Calculated properties

[a dielectric-dependent hybrid + SOC] β-Al1.5In0.25Ga0.25O3/β-Al0.75In0.25GaO3 heterostructure, pseudomorphic on β-Al0.75In0.25GaO3(010) (remark: this method failed a lab check: barrier for holes): hole barrier from the first layer into the second = -0.180 eV
[a dielectric-dependent hybrid + SOC] KNbO3/PbHfO3 heterostructure, pseudomorphic on KNbO3(001): hole barrier from the first layer into the second = -0.704 eV, theoretical first layer's gap = 2.889 eV, theoretical second layer's gap = 3.058 eV
[a dielectric-dependent hybrid + SOC] CaZr0.75Sn0.25O3/BaTiO3 heterostructure, pseudomorphic on BaTiO3(001): hole barrier from the first layer into the second = -0.898 eV, theoretical first layer's gap = 6.490 eV, theoretical second layer's gap = 3.187 eV
[a dielectric-dependent hybrid + SOC] β-Al1.5In0.25Ga0.25O3/β-Al1.25Ga0.75O3 on β-Ga2O3(010) (remark: this method failed a lab check: barrier for holes): hole barrier from the first layer into the second = -0.123 eV
[a dielectric-dependent hybrid + SOC] β-Al1.25In0.5Ga0.25O3/β-Al1.25Ga0.75O3 heterostructure, pseudomorphic on β-Al0.25Ga1.75O3(001) (remark: this method failed a lab check: barrier for holes): hole barrier from the first layer into the second = 0.163 eV
[a dielectric-dependent hybrid + SOC] Ca0.5Pb0.5SnO3/SrZrO3 heterostructure, pseudomorphic on PrScO3(001): hole barrier from the first layer into the second = 1.176 eV, theoretical first layer's gap = 3.302 eV, theoretical second layer's gap = 5.876 eV
[HSE06 + SOC] Zn0.875Mg0.125S0.375Se0.625/Ge on MgS0.8125Se0.1875(110): hole barrier from the first layer into the second = -1.770 eV, theoretical first layer's gap = 2.446 eV, theoretical second layer's gap = 0.561 eV
[a dielectric-dependent hybrid + SOC] β-Al0.5In0.25Ga1.25O3/β-Ga2O3 on β-Al0.5Ga1.5O3(010) (remark: this method failed a lab check: barrier for holes): hole barrier from the first layer into the second = 0.157 eV
[a dielectric-dependent hybrid + SOC] β-In0.25Ga1.75O3/β-Al1.25In0.5Ga0.25O3 on β-Ga2O3(010) (remark: this method failed a lab check: barrier for holes): hole barrier from the first layer into the second = 0.114 eV
[a dielectric-dependent hybrid + SOC] KNbO3/SrZr0.25Ti0.75O3 on SrTiO3(001): hole barrier from the first layer into the second = 0.092 eV, theoretical first layer's gap = 2.983 eV, theoretical second layer's gap = 3.737 eV
[a dielectric-dependent hybrid + SOC] β-Al0.5In0.25Ga1.25O3/β-In0.25Ga1.75O3 heterostructure, pseudomorphic on β-In0.25Ga1.75O3(−201) (remark: this method failed a lab check: barrier for holes): hole barrier from the first layer into the second = 0.060 eV
[HSE06 + SOC] In0.125Al0.125Ga0.75N/Al0.0625Ga0.9375N heterostructure, pseudomorphic on Al0.0625Ga0.9375N(0001) (remark: this method failed a lab check: barrier for holes): hole barrier from the first layer into the second = 0.141 eV